MACE-MPA-0 (machine-learned potential) run on Zr6NO2 (space group Pnnm) finished: lowest optical phonon at the zone centre (negative if imaginary) = 76.23 cm⁻¹
LDA (VWN) run on Al2CuNiRu (space group I4mm), (100)-oriented surface, 8.9 Å thick finished: density of states within about 0.2 eV of the Fermi level = 0.537 states/eV per atom
r2SCAN+SOC run on Hf4Sc3Zr4 (space group P-1), neutral v_Hf center (next to 6 Hf, 1 Sc and 5 Zr), supercell size: 44 atoms, reference: pure elements (remark: doubtful: it includes the strain energy of another functional's geometry) finished: formation energy = 2.31 eV
WC run on S3Sc2 (space group C2/c), neutral v_Sc center (site 2 of 2), 30-atom supercell (remark: doubtful: the moment doesn't fit the electron count, so bands are partly filled on this k-mesh) finished: net spin moment of the cell = 2.505 μB, largest spin moment on one atom = 0.436 μB